First-principles data

1. SnMg2GeO6 (Cm), ε_biax = +0.8% in the (100) plane: GGA-PBEsol theoretical Eg (direct) 0.517 eV
2. magnesium zinc oxide (Mg2ZnO3) (P-3m1), ε_biax = -1.2% in the (0001) plane: PBEsol+U theoretical Eg (direct) 3.535 eV
3. SiGe (I-4m2), +2% uniaxial strain along [110]: GW (G0W0 from PBE) theoretical Eg (direct) 0.895 eV
4. SnSi3C4 (P3m1), ε_biax = +2.25% in the (0001) plane: HSE06@PBE theoretical Eg (direct) 3.632 eV